Calculated properties

Task: estimate the ωB97X-D3(BJ) result for the vapor-phase exchange reaction [Hf(N(CH3)2)4] + SiH(CH3)3 → [HfH(N(CH3)2)3] + Si(CH3)3(N(CH3)2).
Answer: reaction entropy at 298 K and 1 bar 1.6 J/(mol K) and zero-point contribution to the reaction enthalpy 0.4 kJ/mol

Q: What does ωB97X-D3(BJ) give for the reaction IrCl(CO)3(g) + SiH2Cl2(g) → Ir(SiHCl2)(CO)3(g) + HCl(g)?
A: The reaction entropy at 298 K and 1 bar is -16.7 J/(mol K) and the zero-point contribution to the reaction enthalpy is -6.0 kJ/mol.

Task: estimate the ωB97X-D3(BJ) result for the gas-phase oxidative addition Ru(Me-amd)2(CO) + CH3OH → RuH(Me-amd)2(CH3O)(CO) (Me-amd: N,N'-dimethylacetamidinate) (remark: the path may end in a higher isomer of the product).
Answer: reaction entropy at 298 K and 1 bar -198.3 J/(mol K) and zero-point contribution to the reaction enthalpy 3.9 kJ/mol

Task: estimate the ωB97X-D3(BJ) result for the gas-phase reaction Mo(N(CH3)2)4 + cyclo[OSiH2OSiH2] → Mo(OSiH2OSiH2N(CH3)2)(N(CH3)2)3 (second reactant: a molecular model of a siloxane ring of two Si; surface modeled: silica).
Answer: reaction entropy at 298 K and 1 bar -152.3 J/(mol K) and zero-point contribution to the reaction enthalpy 8.8 kJ/mol

Task: estimate the ωB97X-D3(BJ) result for the gas-phase abstraction VCl4 + SiCl3 → VCl3 + SiCl4.
Answer: reaction entropy at 298 K and 1 bar -8.3 J/(mol K) and zero-point contribution to the reaction enthalpy 0.6 kJ/mol

Q: What does ωB97X-D3(BJ) give for the gas-phase conversion of Mo(CH2CHCH2)4 to Mo(CH2CHCH2)3I via protonolysis by HI with release of CH3CHCH2?
A: The reaction entropy at 298 K and 1 bar is 75.8 J/(mol K) and the zero-point contribution to the reaction enthalpy is 2.9 kJ/mol.

Q: What does ωB97X-D3(BJ) give for the gas-phase abstraction Ru(EtCp)(dmpd) + F → Ru(CH3C(CH2)CHC(CH2)CH2)(EtCp) + HF (dmpd: 2,4-dimethylpentadienyl)?
A: The reaction entropy at 298 K and 1 bar is 24.8 J/(mol K) and the zero-point contribution to the reaction enthalpy is -12.1 kJ/mol.

Task: estimate the ωB97X-D3(BJ) result for the gas-phase formation of ScBr2F and SiBrF3 from ScBr3 and SiF4 via ligand exchange.
Answer: reaction entropy at 298 K and 1 bar 26.2 J/(mol K) and zero-point contribution to the reaction enthalpy -2.0 kJ/mol

Task: estimate the ωB97X-D3(BJ) result for the gas-phase conversion of TaH2I3 to TaH3I2 via protonolysis by H2 with release of HI.
Answer: reaction entropy at 298 K and 1 bar 46.4 J/(mol K) and zero-point contribution to the reaction enthalpy 0.6 kJ/mol

Task: estimate the ωB97X-D3(BJ) result for the gas-phase reaction MoOF4 + Si(OCH3)(OSiH3)3 → MoO(CH3O)F3 + SiF(OSiH3)3 (second reactant: a molecular model of a methoxy group; surface modeled: silica).
Answer: reaction entropy at 298 K and 1 bar 0.0 J/(mol K)

Task: estimate the ωB97X-D3(BJ) result for the gas-phase metathesis reaction Co(C5H7O2)2 + SiH2Cl2 ⟶ Co(C5H7O2)Cl + SiH2ClOC(CH3)(CHC(CH3)(O)) (acac: acetylacetonate).
Answer: reaction entropy at 298 K and 1 bar 25.0 J/(mol K) and zero-point contribution to the reaction enthalpy 2.4 kJ/mol

Task: estimate the ωB97X-D3(BJ) result for the gas-phase abstraction ScCl3 + GeH3 → ScCl2 + GeH3Cl.
Answer: reaction entropy at 298 K and 1 bar -8.0 J/(mol K) and zero-point contribution to the reaction enthalpy 7.5 kJ/mol

Task: estimate the ωB97X-D3(BJ) result for the gas-phase reaction Hf(MeCp)2(CH3)2 + SiH(NH2)3 → HfH(MeCp)(CH3)2 + Si(NH2)3(cyclo[C(CH3)CHCHCHCH]) (second reactant: a molecular model of a hydride on nitride; surface modeled: silicon nitride).
Answer: reaction entropy at 298 K and 1 bar 59.0 J/(mol K) and zero-point contribution to the reaction enthalpy -16.1 kJ/mol

Task: estimate the ωB97X-D3(BJ) result for the gas-phase formation of SnHCl and SiCl(CH3)3 from SnCl2 and SiH(CH3)3 via ligand exchange.
Answer: reaction entropy at 298 K and 1 bar -0.2 J/(mol K) and zero-point contribution to the reaction enthalpy -5.4 kJ/mol

Task: estimate the ωB97X-D3(BJ) result for the gas-phase protolysis Mo((CH3)3CN)2Cl2 + CH3OH → Mo((CH3)3CN)2(CH3O)Cl + HCl.
Answer: reaction entropy at 298 K and 1 bar -13.5 J/(mol K) and zero-point contribution to the reaction enthalpy -10.8 kJ/mol

Q: What does ωB97X-D3(BJ) give for the gas-phase formation of PtH(CH2CHCH2) and CH2CHCH2SiH2SiH3 from Pt(CH2CHCH2)2 and Si2H6 via ligand exchange?
A: The reaction entropy at 298 K and 1 bar is 54.0 J/(mol K) and the zero-point contribution to the reaction enthalpy is -1.6 kJ/mol.